amorphous Ga-Zn oxide (Ga:Zn = 5:1), Ga atom (neighbours O at 1.82, 1.85, 1.87 and 1.89 Å; nearest metal Ga at 2.90 Å), defect-free, quenched sample 3 / r²SCAN ΔSCF (remark: not checked against measurements; a learned potential made the glass) / core-electron binding energy shift ΔCEBE of Ga 2p from the Ga mean in the defect-free film: 0.42 eV